DFT results

Formula & Symmetry & Method & Result \\
\hline
CrWN2 & Amm2 & r²SCAN & avg. Bader vol. (Cr) 10.0 Å³; avg. Bader vol. (W) 10.7 Å³; avg. Bader vol. (N) 10.0 Å³ \\
La2IrPd3Sb4 & P-4m2 & r²SCAN & bare intraband plasma frequency ħω_p 3.53 eV; unscreened plasma energy (minimum over polarisation directions) 2.76 eV; lowest plasmon excitation energy 14.27 eV; solar absorptance of an opaque sample 45 %; visible light transmittance of a 10 nm film 31 %; spectral width of the hyperbolic regime 0.00 eV \\